Simulation summary

Ni5Ge2 (P6_3cm) / r2SCAN / energy of formation -0.24 eV per atom